Simulation summary

According to PET-MAD-S 1.6+D3(BJ) (machine-learned potential), a sheet of Sc2Se3 (two layers, parallel, Se over Se) has an adhesion energy between the two layers of 0.242 J m-2.
At the r2SCAN+D3(BJ) level, 3R-MoSe2 (#160) shows a volume of 20 Å³/atom.
According to r2SCAN meta-GGA, monoclinic Mg2Pd3Au3 intermetallic (#11) (superlattice period 2 + 2) has a Pd–neighbour distance averaged over the 12 closest atoms of 2.821 Å and an Au–neighbour distance averaged over the 12 closest atoms of 2.873 Å.
At the r2SCAN meta-GGA level, orthorhombic Bi2 Cl2 O4 Pb1 Sn1 (#38) shows a mass per unit volume of 7.568 g cm⁻³, a mean nearest-neighbour distance of 2.461 Å, a lattice parameter a of 5.564 Å, a unit cell dimension b of 5.580 Å, a unit cell dimension c of 12.42 Å and a Bi–neighbour distance averaged over the 4 closest atoms of 2.252 Å.